First-principles data

According to WC, the cobalt carbide Co2C in Pnnm, orthorhombic has a N(E) within ~0.2 eV of EF of 0.952 states/eV per atom.
At the HISS level, MnNi5 intermetallic in Cmmm, orthorhombic (+3.38% shear strain between [100] and [010]) shows a N(E) within ~0.2 eV of EF of 0.248 states/eV per atom, a spin polarization around the Fermi energy of -8.86 % and a highest spin moment of any atom of 4.309 μB.
According to HSE12s, β-MoB2 in R-3m (at 5 GPa) has a N(E) within ~0.2 eV of EF of 0.252 states/eV per atom.
According to PBEsol, Ta2CO in P4/mmm, tetragonal (on the lattice of Zr2CO) has a N(E) within ~0.2 eV of EF of 0.539 states/eV per atom and a mean Fermi velocity ⟨vF⟩ of 5.983 10⁵ m/s.
At the PBEsol level, the hafnium gallium aluminum nitride Hf4GaAlN2 in P-6m2, hexagonal shows a N(E) within ~0.2 eV of EF of 0.314 states/eV per atom, a GH of 110.3 GPa, an E_Hill of 271.4 GPa, an elastic tensor component C11 of 310.4 GPa, an elastic tensor component C12 of 89.09 GPa and an elastic tensor component C13 of 109.3 GPa.
According to AM05, Ag5Pt intermetallic in Pmmm, orthorhombic has a N(E) within ~0.2 eV of EF of 0.301 states/eV per atom.
According to HSE12, Ag2Pd3Zn in P4/mmm (remark: doubtful: it relaxed to a cell whose proportions differ from the given one's by over 8%) has a N(E) within ~0.2 eV of EF of 0.175 states/eV per atom.
At the LDA level, the magnesium cadmium oxide MgCd4O5 in I4/m, tetragonal shows a N(E) within ~0.2 eV of EF of 0.134 states/eV per atom.
At the rev-vdW-DF2 level, SnTiGe2Te2 in P4mm, tetragonal (+2.4% uniaxial strain along [001]) shows a N(E) within ~0.2 eV of EF of 0.477 states/eV per atom, an E(ε) − E(0) of 2.510 meV per atom and a tension-positive uniaxial stress of 1.350 GPa.
At the HISS level, ThSi2-type YSi2 in I4_1/amd, tetragonal (-3% uniaxial strain along [100]) shows a N(E) within ~0.2 eV of EF of 0.275 states/eV per atom and a tension-positive uniaxial stress of -4.322 GPa.
According to LAK, Ru3Ga intermetallic in I4/mmm, tetragonal (on the lattice of Mn3Ga) has a N(E) within ~0.2 eV of EF of 1.339 states/eV per atom and a mean Fermi velocity ⟨vF⟩ of 3.117 10⁵ m/s.
At the MS2 level, the calcium manganese arsenide CaMn2As2 in P-3m1, trigonal (+2% biaxial strain in the (0001) plane) (remark: not the ground state; doubtful: the run may have ended in a false, metastable or unconverged electronic or spin state) shows a N(E) within ~0.2 eV of EF of 1.022 states/eV per atom, a spin polarization around the Fermi energy of -18.60 % and a highest spin moment of any atom of 2.073 μB.
At the r2SCAN+SOC level, TiIr7 intermetallic in Fm-3m, cubic (+1% biaxial strain in the (001) plane) shows a N(E) within ~0.2 eV of EF of 0.636 states/eV per atom, an E(ε) − E(0) of 5.334 meV per atom and a direction-averaged in-plane stress σip (positive for tension) of 5.899 GPa.
At the PBEsol level, Mg5TiSn2 intermetallic in C222, orthorhombic (on the lattice of Mg5TiAl2) shows a N(E) within ~0.2 eV of EF of 0.583 states/eV per atom, a spin polarization around the Fermi energy of 1.53 % and a highest spin moment of any atom of 0.809 μB.
According to WC, CuAuSn intermetallic in P4/nmm, tetragonal has a N(E) within ~0.2 eV of EF of 0.369 states/eV per atom.
According to PBEsol, MoIr2Cu intermetallic in P4/mmm, tetragonal has a N(E) within ~0.2 eV of EF of 0.866 states/eV per atom, a mean Fermi velocity ⟨vF⟩ of 5.045 10⁵ m/s, a GH of 134.7 GPa, an E_Hill of 349.3 GPa, an elastic tensor component C11 of 520.3 GPa and an elastic tensor component C12 of 136.0 GPa.
In the lab, Tl (P63/mmc) shows a shear modulus of 2.8 GPa (hexagonal), a Young's modulus of 7.9 GPa (hcp, 298 K), a C11 of 40.8 GPa (single crystal, 300 K) and a C12 of 36.6 GPa (α-Tl, hcp). At the PBEsol level, hcp Tl shows a N(E) within ~0.2 eV of EF of 0.409 states/eV per atom, a mean Fermi velocity ⟨vF⟩ of 11.65 10⁵ m/s, a GH of 6.32 GPa, an E_Hill of 17.91 GPa, an elastic tensor component C11 of 39.85 GPa and an elastic tensor component C12 of 34.21 GPa.
At the r²SCAN level, Zr2InN in R-3m shows a N(E) within ~0.2 eV of EF of 0.440 states/eV per atom, a mean Fermi velocity ⟨vF⟩ of 3.944 10⁵ m/s, a GH of 78.74 GPa, an E_Hill of 198.9 GPa, an elastic tensor component C11 of 262.6 GPa and an elastic tensor component C12 of 63.26 GPa.
According to PBEsol, the hafnium zirconium carbide Hf3ZrC in Pm-3m, cubic has a N(E) within ~0.2 eV of EF of 1.249 states/eV per atom, a GH of 63.85 GPa, an E_Hill of 167.1 GPa, an elastic tensor component C11 of 228.2 GPa, an elastic tensor component C12 of 103.7 GPa and an elastic tensor component C44 of 64.93 GPa.
According to HSE06, TiPtSi in P63mc has a N(E) within ~0.2 eV of EF of 0.223 states/eV per atom.
According to optB88-vdW, TaPd2 intermetallic in I4/mmm, tetragonal has a N(E) within ~0.2 eV of EF of 0.520 states/eV per atom and a mean Fermi velocity ⟨vF⟩ of 4.068 10⁵ m/s.
At the HISS level, FeRh3Al2 intermetallic in P4/mmm, tetragonal (+1.5% uniaxial strain along [100]) shows a N(E) within ~0.2 eV of EF of 0.169 states/eV per atom, a spin polarization around the Fermi energy of -29.25 %, a highest spin moment of any atom of 3.601 μB, an E(ε) − E(0) of -5.058 meV per atom and a tension-positive uniaxial stress of 5.191 GPa.
According to r2SCAN+D3(BJ)-ATM+SOC, Hf2TiSe4Te2 in C2/m, monoclinic has a N(E) within ~0.2 eV of EF of 0.234 states/eV per atom.
At the HSE06 level, CaCdCu4 in F-43m shows a N(E) within ~0.2 eV of EF of 0.435 states/eV per atom.
At the rVV10 level, Hf3Se2 in I4/mmm shows a N(E) within ~0.2 eV of EF of 0.333 states/eV per atom, a GH of 44.13 GPa, an E_Hill of 107.5 GPa, an elastic tensor component C11 of 177.9 GPa, an elastic tensor component C12 of 89.91 GPa and an elastic tensor component C13 of 26.84 GPa.
According to r2SCAN+rVV10, WOBr3 in C2/m, monoclinic (-2% uniaxial strain along [100]) has a N(E) within ~0.2 eV of EF of 0.862 states/eV per atom.
At the r²SCAN level, VTaMoRu in P4mm shows a N(E) within ~0.2 eV of EF of 0.374 states/eV per atom, a mean Fermi velocity ⟨vF⟩ of 3.977 10⁵ m/s, a free-carrier plasma energy averaged over all directions of 4.250 eV, an unscreened plasma energy in the basal plane of 4.268 eV, a Drude plasma energy ħω_p along the c axis of 4.214 eV and an orientationally averaged ρλ figure of merit of 15.82 10⁻¹⁶ Ω m².
According to PBEsol, BaBiS3 in Imma has a N(E) within ~0.2 eV of EF of 0.580 states/eV per atom.
At the HISS level, Ni3In in P63/mmc (+1.5% biaxial strain in the (11-20) plane) (remark: doubtful: the cell isn't fully relaxed) shows a N(E) within ~0.2 eV of EF of 0.281 states/eV per atom, a spin polarization around the Fermi energy of -10.10 %, a highest spin moment of any atom of 0.950 μB, an E(ε) − E(0) of 37.67 meV per atom and a direction-averaged in-plane stress σip (positive for tension) of 4.005 GPa.
According to BLYP, GaAl5 intermetallic in P-6m2, hexagonal has a N(E) within ~0.2 eV of EF of 0.369 states/eV per atom.
According to r²SCAN, the hafnium tin zirconium oxide HfSn3Zr4O2 in Fmmm, orthorhombic has a N(E) within ~0.2 eV of EF of 0.489 states/eV per atom.
At the HSE06 level, Heusler HfPd2Sn in Fm-3m, cubic (-1.6% biaxial strain in the (001) plane) shows a N(E) within ~0.2 eV of EF of 0.297 states/eV per atom, a mean Fermi velocity ⟨vF⟩ of 6.098 10⁵ m/s, an E(ε) − E(0) of -0.081 meV per atom and a direction-averaged in-plane stress σip (positive for tension) of 0.071 GPa.